First-principles data

[DFT-r2SCAN] Y3Sc (P-6m2, hexagonal): volume = 31.5 Å³ per atom
[DFT-r2SCAN] La2Pd4AuAl3 (P-4m2): nearest neighbours (Pd–Al) = 2.49 Å, nearest neighbours (Pd–Au) = 2.72 Å, nearest neighbours (La–Pd) = 3.20 Å
[DFT-r2SCAN] BaY2In3 (P4/mmm, tetragonal): unscreened plasma energy of free electrons = 3.59 eV, least unscreened plasma energy over polarisations = 2.13 eV, lowest plasmon = 11.30 eV, plasmonic quality −ε1/ε2 at 633 nm = 0.11, sunlight absorbed by an opaque piece = 42 %, daylight through a 10 nm film = 24 %
[r²SCAN+rVV10] USb2S6 (C2/m): formation energy = -0.67 eV per atom
[DFT-r2SCAN] BaSrPd2As4 (Amm2, orthorhombic): width of hyperbolic range = 0.00 eV, mean interband ε2 from 800 to 2500 nm = 27
[DFT-r2SCAN] HfMo2Ga2 (P4/mbm): quadrupole coupling size (Mo) = 3.10 MHz, highest NQR line (Mo) = 0.894 MHz, field gradient Vzz (Ga) = -1.22 ×10²¹ V/m², field gradient's asymmetry (Ga) = 0.34, quadrupole coupling size (Ga) = 5.04 MHz, highest NQR line (Ga) = 2.57 MHz
[DFT-r2SCAN] Nb5Rh4Cu (P4/mmm): computed band gap = 0.00 eV
[r²SCAN shifted to the HSE06 gap] Ca7H12Cl2 (P-6, hexagonal): refractive index at long wavelengths = 1.92, electronic permittivity = 3.70, refractive index at 589 nm = 1.98, birefringence at long wavelengths = 0.021, birefringence at 589 nm = 0.027, Abbe number = 24
[DFT-r2SCAN] sellaite (magnesium difluoride): electron density of states mass = 0.54 m_e, effective density of conduction states at 300 K = 9.9e+18 per cm³, distance to the next conduction band = 4.99 eV, hole mass = 3.3 m_e, hole density of states mass = 3.1 m_e, effective density of valence states at 300 K = 1.4e+20 per cm³
[r²SCAN+rVV10] Cs4KH3F2 (Immm, orthorhombic): distance to the next valence band = 0.14 eV
[DFT-r2SCAN] Hf4C2TeSe (P-6m2, hexagonal): reflectance (450 nm) = 37 %, reflectance (550 nm) = 45 %, reflectance (633 nm) = 52 %, reflectance (650 nm) = 53 %
[DFT-r2SCAN] HfAuZn3 (Pnma, orthorhombic): width of hyperbolic range = 0.00 eV, mean interband ε2 from 800 to 2500 nm = 44
[DFT-r2SCAN] RbK3Cd2Pb2 (Pm, monoclinic): formation energy = -0.27 eV per atom
[r²SCAN+rVV10] BaCaSe2 (P6_3/mmc, hexagonal): electron mass (in the ab plane) = 0.64 m_e, electron mass (along c) = 0.43 m_e
[r²SCAN+rVV10] Fr2NaLuCl6 (Fm-3m, cubic): energy above hull = 0.0 meV/atom, density = 4.75 g/cm³, formation energy with spin-orbit coupling = -2.500 eV/atom
[r²SCAN+rVV10] Rb2Ba6Sb5HO (I4/mcm, tetragonal): electron density of states mass = 4.7 m_e, effective density of conduction states at 300 K = 2.6e+20 per cm³, distance to the next conduction band = 0.00 eV, hole mass = 0.67 m_e, hole density of states mass = 1.6 m_e, effective density of valence states at 300 K = 5.1e+19 per cm³